Calculated properties

formula & space group & case & method & remark & result \\
\hline
In-Zn-O in the amorphous phase (In:Zn at. ratio 1:3) & - & metal with a share of the trapped electrons at an O vacancy holding one H (charge -1; with two electrons trapped on metals) & DFT (r2SCAN) & such values missed their lab check, which had only other elements; a learned potential made the glass; most sites may ionize in a larger cell; some sites aren't minima in HSE06; some sites include a lasting rearrangement of the glass; most sites are probably less stable than at charge +1 & size of the quadrupole coupling C_Q of ¹¹⁵In (mean over the 3 sites where it's bonded to 5 O) 225 MHz \\
borophosphosilicate glass with three B and two P to 14 Si (modelled as Si28B6P4O75) & - & reaction B-O + CH3OH → B-OCH3 + H-O of one molecule with one B-O bond, at one 1.38 Å bond picked for a low transition state, with the attacked B bonded to 3 O, and the leaving O to 1 B and 1 Si at an angle of 127° to the bond, with the molecule beside it, before it reacts & r2SCAN+rVV10 & the glass is a bond-switching model & Bader charge of the attacked B 2.42 e; Bader charge of the leaving O -1.64 e; Bader charge of the molecule's O -1.19 e; Bader charge of the transferred H 0.63 e \\
monoclinic HfO2 & P21/c & Si on Hf's site next to Si on Hf's site, net spin 0 μB at charge -2 and 1 μB at charge -3, in a metastable form at charge -2 & HISS & a lower electronic state was found; one charge is never the lowest (negative U); the pair isn't bound at some charges; such values missed their lab check & relaxation energy (charge -2, from the geometry of charge -3) 2.56 eV \\
alpha-quartz GeO2 & P3121 & Mg on Ge's site, net spin 4 μB at charge +2 and 3 μB at charge +1, in a metastable form at charge +1 & HISS & it has rearranged away from the named sites; the same atoms are lower as another defect; the spin is unsure & mass-weighted displacement ΔQ between the charge states (+2/+1) 3.17 amu^½ Å; largest displacement of an atom between the charge states (+2/+1) 0.24 Å \\
A-La$_2$O$_3$ & - & tantalum interstitial migration, path: the lowest for long-range travel within one plane, charge +2 & DFT (r2SCAN) & a rival form or path lies close; the supercell may bias an open shell's anisotropy; not checked against measurements & lowest principal value of the saddle's elastic dipole less the ground state's orientation average (positive if it expands the crystal) 8.2 eV; middle principal value of the saddle's elastic dipole less the ground state's orientation average (positive if it expands the crystal) 11.5 eV; highest principal value of the saddle's elastic dipole less the ground state's orientation average (positive if it expands the crystal) 14.4 eV \\
hydroxylated (101) face of α-cristobalite SiO$_2$ with 4.9 OH nm⁻² present as single silanols & - & band of the bend of CH bonded to two C and Ru (mixed with the C-C stretch of CH bonded to two C and Ru; the 3rd highest in wavenumber of 6 such; 2 modes per cell) at the reacting site after the step O-H* + RuCpEt(CO)2 → O-Ru(C5H5)(CO)2* + C2H6, 1.6 nm² surface cell & r2SCAN+rVV10 & not checked against measurements; the product may have lower forms & infrared intensity (per cell, field normal to the surface) 5.1 km/mol \\
dissociation of adsorbed CH$_3$CH(CH$_3$)OH into adsorbed CH$_3$C(CH$_3$)OH and H on Ru(0001) with 1.3 preadsorbed ethylbenzene molecules per nm² & - & 1.59 nm² cell, PhEt: ethylbenzene & harmonic transition-state theory on r2SCAN+rVV10//rev-vdW-DF2 & the same calculation in rev-vdW-DF2 missed its lab check on clean surfaces' barriers; any barrier to entering the layer is left out; may be too fast, as any rise to the separated fragments isn't counted & log10 of the reaction probability per collision from the gas (300 °C, if the layer doesn't block it) -1.4 \\
clean Mo(110) surface & - & band of the antisymmetric C-H stretch of CH2 bonded to C and Ru (2 modes per cell) at the reacting site after the step Ru(dmbd)(CO)3 → Ru(dmbd)(CO)2* + CO* (dmbd = 2,3-dimethylbutadiene), 1.1 nm² surface cell & r2SCAN+rVV10 & such values missed their lab check in r2SCAN+rVV10; the product may have lower forms & harmonic wavenumber (intensity-weighted mean) 3191 cm-1; anharmonic wavenumber (Morse estimate) 3061 cm-1; harmonic wavenumber with D in place of H 2376 cm-1 \\
H$_3$O⁺-mediated Si–O bond hydrolysis in Si(CH$_3$)(OH)$_2$–OSiH$_3$ (low-k SiCOH cluster model) in aqueous solution & - & no explicit water beyond the model, etchant concentration 1 mol·L⁻¹, associative mechanism & PBE0-D3(BJ)/SMD//B3LYP-D4 & this method missed its lab check; with so few waters the barrier may be far off & Gibbs energy barrier at 25 °C (largest rise from the reactants or any minimum reached first) 80.0 kJ/mol; log10 of the Eyring rate per bond in s⁻¹ (25 °C, 1 mol/L of etchant) -1.2 \\
diffusion of the Ir self-interstitial along the coincidence interface of IrAl(110) with Ta-terminated WC-type TaN(0001) & - & 9:16 heterointerface supercell, azimuthal angle 5.9°, misfit strain of -0.4% and -4.2% accommodated in TaN & DFT (r2SCAN) & this method missed its lab check; an idealized interface; a path might leave an antisite behind; may depend on the cell's width & migration barrier in the easiest direction minus the bulk's, plus the segregation energy -2.33 eV \\
β-Si$_3$N$_4$(0001) slab with 6.0 NH$_2$ and 6.0 NH surface sites per nm² & - & reaction NH2* + aniline → NHPh* + NH3 (surface group's replacement), cell area 1.50 nm² & r2SCAN+rVV10 & - & zero-point correction to the activation barrier (from the adsorbed state) 0.02 eV; zero-point correction to the transition-state energy (relative to the separated reactants) 0.03 eV; zero-point correction to the adsorption energy before reaction 0.01 eV; zero-point correction to the reaction energy (from the separated reactants to the separated products) -0.08 eV \\
Si & - & selenium-tellurium pair (Se$_{Si}$–Te$_{Si}$), charge 0, atom: Te with 3 Si at 2.57 Å and 1 Se at 3.26 Å, part of the defect & r2SCAN ΔSCF & such values missed their lab check, which had only other elements; one k-point can split like atoms by about 0.3 eV & initial-state part of the Te 3d shift (relative to Te on Si's site at charge +2) -1.61 eV \\
gas-phase reaction Ru(C2H5)Cp(CO)2 + HOSiH2OSiH2OH → Ru(OSiH2OSiH2OH)Cp(CO)2 + C2H6 & - & path: proton relay through the neighboring OH; second reactant: a molecular model of a pair of neighbouring silanols; surface modeled: silica & PBE0-D3(BJ) on a saddle from the learned potential OrbMol-v2 & not checked against measurements; DFT didn't confirm this saddle; the direct proton transfer may be lower & transition-state electronic energy relative to the separated reactants (singlet path, step 2 of 2) 142.0 kJ/mol \\
Al$_3$Ta & I4/mmm, No. 139 & D0₂₂, (110)[1$\bar{1}$1] shear, other stress components relaxed & DFT (r2SCAN) & past the first instability in r2SCAN & volume change (at 21% shear strain) 2.6 %; volume change (at 24.5% shear strain) 3.4 % \\
W$_{54}$B$_{36}$N$_{10}$ in amorphous form & - & prepared by the melt-quenching technique & DFT (PBEsol) & some light atoms bonded to each other; a learned potential made the glass & density 15.2 g/cm³ \\
amorphous oxide with a metal composition of In:Ga:Zn = 5:1:6 & - & 90 O atoms, quenched sample no. 5, free of defects & LAK on r2SCAN geometries & such values missed their lab check; a learned potential made the glass & mean size of the quadrupole coupling C_Q of ¹⁷O (over all) 2.86 MHz; mean size of the quadrupole coupling C_Q of ¹⁷O (over the 24 bonded to 3 metals) 4.10 MHz; mean size of the quadrupole coupling C_Q of ¹⁷O (over the 66 bonded to 4 metals) 2.41 MHz \\